First-principles data

Compound  Symmetry  Case  Method  Result  lab value
CdNbO3F  P21/m  -  DFT-HSE06  calculated bandgap energy 5.33 eV  -
In8Bi3  C2/m  -  r²SCAN+rVV10  stiffness matrix element C44 6.0 GPa; stiffness matrix element C55 4.6 GPa; stiffness matrix element C66 13.6 GPa; stiffness matrix element C15 0.8 GPa; stiffness matrix element C25 0.1 GPa; stiffness matrix element C35 4.7 GPa  -
potassium copper iron selenide (KCuFeSe₂)  I4̄m2, tetragonal  -  DFT-r2SCAN  effective mass of electrons 1.30 m_0  -
C4H12N6  P21/c  -  DFT-HSE06  calculated smallest valence-to-conduction band separation at the same k-point 6.28 eV; calculated Eg (with SOC) 5.94 eV  -
NdRhH6  R-3m  -  DFT-r2SCAN  5d orbital population per Nd atom (occupied states) 1.7; occupied Nd 5d band centre relative to the VBM -3.10 eV; 4d orbital population per Rh atom (occupied states) 8.2; occupied Rh 4d band centre relative to the VBM -2.54 eV; 1s orbital population per H atom (occupied states) 1.1; occupied H 1s band centre relative to the VBM -3.57 eV  -
Mn-Fe-Ni compound MnFe₄Ni₁₅  P4/mmm, tetragonal  -  DFT-r2SCAN  volume per atom 10.9 Å³ per atom  -
lithium cyanide  Pnma, orthorhombic  -  DFT-r2SCAN  band-gap shift per unit pressure -888 meV/GPa; calculated dE_g/d ln V 5.04 eV; calculated logarithmic volume derivative of the minimum direct bandgap 5.04 eV; hydrostatic bulk modulus 5.7 GPa  -
WPtCu  P4/nmm  -  DFT-r2SCAN  enthalpy of formation -0.15 eV atom⁻¹  -
Mg-Pt-Sn compound Mg₅Pt₄Sn  P4/mmm, tetragonal  119Sn Mössbauer spectrum  DFT-r2SCAN  Sn isomer shift relative to CaSnO₃ or SnO₂ 2.31 mm/s; Sn quadrupole splitting 0.59 mm/s; tin electric field gradient (Vzz) -7.13 ×10²¹ V/m²; Sn quadrupolar asymmetry parameter ηQ 0.00  -
hafnium titanium aluminum nitride (Hf₂TiAlN)  P4/mmm, tetragonal  -  DFT-r2SCAN  enthalpy of formation -0.95 eV atom⁻¹  -
barium lanthanum gold selenide (BaLaAuSe₃)  P2₁/m, monoclinic  -  DFT-HSE06  calculated smallest valence-to-conduction band separation at the same k-point 1.44 eV; calculated Eg (with SOC) 1.37 eV; calculated min. direct gap (incl. SOC) 1.41 eV  -
rubidium thallium fluoride (Rb₃TlF₆)  I4/mmm, tetragonal  -  DFT-HSE06  calculated bandgap energy 4.93 eV  -
Eu-Ag-Zn compound EuAg₂Zn₃  P6/mmm, hexagonal  -  DFT-r2SCAN  average Bader volume per Eu atom 20.5 Å^3; average Bader volume per Ag atom 20.2 Å^3; average Bader volume per Zn atom 17.6 Å^3  -
cerium oxyfluoride  R3̄m, rhombohedral  -  r²SCAN+U  distance to the convex hull 0.0 meV atom⁻¹; mass density 6.27 g cm⁻³  -
Ba-Ca-Bi compound Ba₂Ca₃Bi₄  P2₁/c, monoclinic  -  r²SCAN+rVV10  band-gap shift per unit pressure -14.1 meV/GPa; calculated dE_g/d ln V 0.46 eV; calculated logarithmic volume derivative of the minimum direct bandgap 2.27 eV; hydrostatic bulk modulus 33.0 GPa  -
NiAl2O4  Imma  -  r²SCAN+U  shear modulus 82.7 GPa; E 219 GPa; Poisson coefficient 0.32; mass density 4.43 g cm⁻³; hydrostatic bulk modulus 206 GPa; universal anisotropic index 0.93  NiAl2O4 (spinel, Fd-3m): density = 4.5 g/cm³ (X-ray density)